## non-crystalline In–Ga–Zn oxide with [In]:[Ga]:[Zn] = 2:1:1, O atom (bonded to 1 In, 1 Ga and 1 Zn; to 1 In, 2 Ga and 1 Zn without the defect; 2.19 Å from the defect) at an O vacancy holding one H (charge +1; as H on metal; the missing O was bonded to 1 In and 2 Ga; nearest metals Ga at 1.7 Å, Ga at 2.2 Å, In at 2.3 Å, In at 3.0 Å and Zn at 3.4 Å)
r2SCAN results
remark: such values missed their lab check; a learned potential made the glass
¹⁷O NMR quadrupolar coupling parameter C_Q: 5.06 MHz
asymmetry parameter η of the electric field gradient tensor: 0.52

## non-crystalline In–Ga–Zn oxide with [In]:[Ga]:[Zn] = 4:1:1, O atom (bonded to 3 In and 1 Ga; to 2 In and 1 Ga without the defect; 3.50 Å from the defect) at an O vacancy (charge 0; the missing O was bonded to 4 In; nearest metals In at 1.8 Å, In at 2.1 Å, In at 2.2 Å, In at 2.8 Å and In at 3.5 Å)
r2SCAN results
remark: such values missed their lab check; a learned potential made the glass; includes a lasting rearrangement of the glass
¹⁷O NMR quadrupolar coupling parameter C_Q: 1.04 MHz
asymmetry parameter η of the electric field gradient tensor: 0.86

## amorphous oxide of Ga and Zn in the atomic ratio 1:1, O atom (bonded to 1 Ga and 3 Zn; 2.82 Å from the defect) at an O vacancy holding two H (charge 0; as two H on metals; the missing O was bonded to 2 Ga and 1 Zn; nearest metals Ga at 1.8 Å, Zn at 2.0 Å, Zn at 3.0 Å, Zn at 3.1 Å and Ga at 3.2 Å)
HSE06 on r2SCAN geometries results
remark: such values missed their lab check; a learned potential made the glass; includes a lasting rearrangement of the glass
¹⁷O NMR quadrupolar coupling parameter C_Q: -2.96 MHz

## non-crystalline In–Ga–Zn oxide with [In]:[Ga]:[Zn] = 2:1:2, O atom (bonded to 3 In; 3.06 Å from the defect) at an O vacancy holding one H (charge -1; as H on metal; the missing O was bonded to 2 In and 1 Ga; nearest metals Ga at 1.6 Å, In at 1.6 Å, In at 2.8 Å, Ga at 3.2 Å and Zn at 3.5 Å)
LAK on r2SCAN geometries results
remark: such values missed their lab check; a learned potential made the glass; it may ionize in a larger cell; metals trap two of the electrons, and in HSE06 such forms are almost never as stable as charge +1
¹⁷O NMR quadrupolar coupling parameter C_Q: 4.24 MHz

## amorphous In-Ga oxide (In:Ga = 2:1), O atom (bonded to 3 In and 1 Ga; 3.71 Å from the defect) at an O vacancy holding one H (charge -1; as H on metal; the missing O was bonded to 1 In and 2 Ga; nearest metals Ga at 1.7 Å, Ga at 1.9 Å, In at 1.9 Å, In at 3.2 Å and In at 3.3 Å)
HSE06 on r2SCAN geometries results
remark: such values missed their lab check; a learned potential made the glass; it may ionize in a larger cell; metals trap two of the electrons, and in HSE06 such forms are almost never as stable as charge +1; the sign means little, as η is near 1
¹⁷O NMR quadrupolar coupling parameter C_Q: -2.29 MHz

## amorphous In-Ga oxide (In:Ga = 1:1), O atom (bonded to 3 In at 2.08 to 2.13 Å), defect-free, quenched sample 7
LAK on r2SCAN geometries results
remark: such values missed their lab check; a learned potential made the glass
¹⁷O NMR quadrupolar coupling parameter C_Q: 5.57 MHz

## amorphous oxide of In and Zn in the atomic ratio 5:1, O atom (bonded to 4 In; 3.81 Å from the defect) at an O vacancy (charge +2; the missing O was bonded to 2 In and 1 Zn; nearest metals Zn at 2.3 Å, In at 2.5 Å, In at 2.9 Å, Zn at 3.2 Å and In at 3.2 Å)
HSE06 on r2SCAN geometries results
remark: such values missed their lab check; a learned potential made the glass
¹⁷O NMR quadrupolar coupling parameter C_Q: 4.48 MHz

## non-crystalline In–Ga–Zn oxide with [In]:[Ga]:[Zn] = 10:1:1, O atom (bonded to 3 In; 2.84 Å from the defect) at an O vacancy (charge +2; the missing O was bonded to 4 In; nearest metals In at 2.1 Å, In at 2.4 Å, In at 2.4 Å, In at 2.7 Å and In at 3.6 Å)
HSE06 on r2SCAN geometries results
remark: such values missed their lab check; a learned potential made the glass
¹⁷O NMR quadrupolar coupling parameter C_Q: 4.86 MHz

## amorphous oxide of Ga and Zn in the atomic ratio 5:1, O atom (bonded to 3 Ga; 3.03 Å from the defect) at an O vacancy (charge 0; the missing O was bonded to 3 Ga; nearest metals Ga at 1.5 Å, Ga at 1.8 Å, Ga at 2.4 Å, Zn at 3.2 Å and Ga at 3.5 Å)
HSE06 on r2SCAN geometries results
remark: such values missed their lab check; a learned potential made the glass
¹⁷O NMR quadrupolar coupling parameter C_Q: 6.08 MHz

## amorphous oxide of In and Ga in the atomic ratio 3:1, O atom (bonded to 2 In and 1 Ga; 3.94 Å from the defect) at an O vacancy (charge 0; the missing O was bonded to 2 In and 1 Ga; nearest metals In at 1.9 Å, In at 2.1 Å, Ga at 2.1 Å, In at 3.4 Å and In at 3.5 Å)
LAK on r2SCAN geometries results
remark: such values missed their lab check; a learned potential made the glass; it may ionize in a larger cell
¹⁷O NMR quadrupolar coupling parameter C_Q: 5.05 MHz

## non-crystalline In–Ga–Zn oxide with [In]:[Ga]:[Zn] = 5:1:6, O atom (bonded to 3 In and 1 Zn; to 3 In without the defect; 2.72 Å from the defect) at an O vacancy with one H 2.5 Å away (charge -1; as H on metal; the missing O was bonded to 3 In; the metals nearest to the vacant site are In at 1.9 Å, In at 2.2 Å, In at 2.4 Å, In at 2.5 Å and Ga at 3.6 Å)
HSE06 on r2SCAN geometries results
remark: such values missed their lab check; a learned potential made the glass; it may ionize in a larger cell; metals trap two of the electrons, and in HSE06 such forms are almost never as stable as charge +1; includes a lasting rearrangement of the glass
¹⁷O NMR quadrupolar coupling parameter C_Q: 1.96 MHz

## amorphous oxide of In and Ga in the atomic ratio 1:2, O atom (bonded to 3 In and 1 Ga; 2.70 Å from the defect) at interstitial H (charge -1; as H on metal; nearest metals Ga at 1.7 Å, In at 1.9 Å, In at 2.4 Å, Ga at 2.9 Å and Ga at 3.4 Å)
HSE06 on r2SCAN geometries results
remark: such values missed their lab check; a learned potential made the glass; usually not the lowest form at this charge
¹⁷O NMR quadrupolar coupling parameter C_Q: -2.14 MHz

## amorphous oxide of Ga and Zn in the atomic ratio 2:1, O atom (bonded to 3 Ga; 2.98 Å from the defect) at interstitial H (charge +1; as a hydroxyl; nearest metals Ga at 2.3 Å, Ga at 2.6 Å, Ga at 2.7 Å, Ga at 3.1 Å and Ga at 3.3 Å)
r2SCAN results
remark: such values missed their lab check; a learned potential made the glass; includes a lasting rearrangement of the glass
¹⁷O NMR quadrupolar coupling parameter C_Q: 6.11 MHz
asymmetry parameter η of the electric field gradient tensor: 0.15

## InGaZnO₄ in the amorphous state, O atom (bonded to 2 Ga and 1 Zn; 2.76 Å from the defect) at an O vacancy holding one H (charge -1; as H on metal; the missing O was bonded to 2 Ga and 1 Zn; nearest metals Ga at 1.5 Å, Ga at 1.5 Å, Zn at 2.0 Å, Zn at 3.8 Å and In at 3.8 Å)
HSE06 on r2SCAN geometries results
remark: such values missed their lab check; a learned potential made the glass; metals trap two of the electrons, and in HSE06 such forms are almost never as stable as charge +1
¹⁷O NMR quadrupolar coupling parameter C_Q: 5.57 MHz

## non-crystalline In–Ga–Zn oxide with [In]:[Ga]:[Zn] = 3:2:1, O atom (bonded to 2 In and 1 Zn; 3.70 Å from the defect) at interstitial H (charge -1; as H on metal; nearest metals Zn at 1.7 Å, In at 2.0 Å, Ga at 3.0 Å, In at 3.3 Å and Zn at 3.4 Å)
LAK on r2SCAN geometries results
remark: such values missed their lab check; a learned potential made the glass; usually not the lowest form at this charge; includes a lasting rearrangement of the glass
¹⁷O NMR quadrupolar coupling parameter C_Q: 4.03 MHz

## amorphous oxide of Ga and Zn in the atomic ratio 1:2, O atom (bonded to 4 Zn; 3.11 Å from the defect) at an O vacancy holding one H (charge +1; as H on metal; the missing O was bonded to 4 Zn; nearest metals Zn at 1.7 Å, Zn at 2.0 Å, Zn at 2.2 Å, Zn at 2.7 Å and Zn at 3.2 Å)
LAK on r2SCAN geometries results
remark: such values missed their lab check; a learned potential made the glass
¹⁷O NMR quadrupolar coupling parameter C_Q: -2.15 MHz

## non-crystalline In–Ga–Zn oxide with [In]:[Ga]:[Zn] = 1:1:2, O atom (bonded to 1 In, 1 Ga and 1 Zn; 3.33 Å from the defect) at an O vacancy holding one H (charge -1; as H on metal; the missing O was bonded to 1 In, 1 Ga and 2 Zn; nearest metals In at 1.7 Å, Zn at 2.1 Å, Zn at 2.2 Å, Ga at 2.6 Å and Ga at 3.5 Å)
r2SCAN results
remark: such values missed their lab check; a learned potential made the glass; metals trap two of the electrons, and in HSE06 such forms are almost never as stable as charge +1
¹⁷O NMR quadrupolar coupling parameter C_Q: -3.28 MHz
asymmetry parameter η of the electric field gradient tensor: 0.73

## amorphous In-Ga-Zn oxide (In:Ga:Zn = 1:2:1), O atom (bonded to 1 In and 2 Ga at 1.85 to 2.07 Å), defect-free, quenched sample 6
LAK on r2SCAN geometries results
remark: such values missed their lab check; a learned potential made the glass
¹⁷O NMR quadrupolar coupling parameter C_Q: 5.42 MHz

## amorphous In-Zn oxide (In:Zn = 1:1), O atom (bonded to 3 In and 1 Zn; 2.71 Å from the defect) at an O vacancy holding two H (charge +2; as one H on metal and a hydroxyl; the missing O was bonded to 3 In; nearest metals In at 1.9 Å, In at 2.3 Å, In at 2.7 Å, Zn at 3.3 Å and Zn at 3.4 Å)
HSE06 on r2SCAN geometries results
remark: such values missed their lab check; a learned potential made the glass; includes a lasting rearrangement of the glass
¹⁷O NMR quadrupolar coupling parameter C_Q: -2.38 MHz

## amorphous In-Ga-Zn oxide (In:Ga:Zn = 1:4:1), O atom (bonded to 2 Ga and 1 Zn; to 2 Ga and 2 Zn without the defect; 1.90 Å from the defect) at an O vacancy holding two H (charge +2; as one H on metal and a hydroxyl; the missing O was bonded to 1 In, 1 Ga and 1 Zn; nearest metals Ga at 2.1 Å, Zn at 2.2 Å, In at 2.7 Å, Ga at 2.8 Å and Zn at 3.1 Å)
r2SCAN results
remark: such values missed their lab check; a learned potential made the glass
¹⁷O NMR quadrupolar coupling parameter C_Q: 4.58 MHz
asymmetry parameter η of the electric field gradient tensor: 0.05

## amorphous Ga2O3, O atom (bonded to 3 Ga at 1.86 to 1.91 Å), defect-free, quenched sample 7
r2SCAN with semicore states results
remark: such values missed their lab check; a learned potential made the glass
¹⁷O NMR quadrupolar coupling parameter C_Q: 7.50 MHz

## non-crystalline In–Ga–Zn oxide with [In]:[Ga]:[Zn] = 5:1:3, O atom (bonded to 2 In and 2 Zn; 3.43 Å from the defect) at an O vacancy holding one H (charge -1; as H on metal; the missing O was bonded to 2 In and 2 Zn; nearest metals Zn at 1.7 Å, Zn at 2.0 Å, In at 2.3 Å, In at 2.4 Å and Ga at 3.5 Å)
HSE06 on r2SCAN geometries results
remark: such values missed their lab check; a learned potential made the glass; it may ionize in a larger cell; metals trap two of the electrons, and in HSE06 such forms are almost never as stable as charge +1
¹⁷O NMR quadrupolar coupling parameter C_Q: 1.51 MHz

## non-crystalline In–Ga–Zn oxide with [In]:[Ga]:[Zn] = 2:1:3, O atom (bonded to 1 Ga and 3 Zn; 3.02 Å from the defect) at interstitial H (charge +1; as a hydroxyl; nearest metals Zn at 2.6 Å, Ga at 2.8 Å, In at 2.8 Å, In at 2.8 Å and Ga at 2.9 Å)
r2SCAN results
remark: such values missed their lab check; a learned potential made the glass; includes a lasting rearrangement of the glass
¹⁷O NMR quadrupolar coupling parameter C_Q: -1.81 MHz
asymmetry parameter η of the electric field gradient tensor: 0.52

## amorphous oxide of In and Zn in the atomic ratio 2:1, O atom (neighbours In at 2.04 Å (which has 4 O), In at 2.10 Å (5 O), In at 2.34 Å (5 O), In at 2.47 Å (6 O); 2.39 Å from the defect) at an O vacancy (charge +2; the missing O was bonded to 3 In and 1 Zn; nearest metals In at 2.3 Å, In at 2.3 Å, In at 2.6 Å, Zn at 2.7 Å and In at 3.3 Å)
HSE06 on r2SCAN geometries results
remark: such values missed their lab check; a learned potential made the glass; includes a lasting rearrangement of the glass
¹⁷O NMR quadrupolar coupling parameter C_Q: -2.40 MHz
asymmetry parameter η of the electric field gradient tensor: 0.15